## Al5GaN4AsP [P3]
LDA results
hole effective mass mh* harmonically averaged over directions: 0.527 mₑ
ΔE_mix vs. P31m Al5GaN4As2 and P31m Al5GaN4P2: -0.463 meV/atom

## ordered LiI0.75Cl0.25 [Pm-3m]
PBE results
remark: doubtful
hole effective mass mh* harmonically averaged over directions: 0.959 mₑ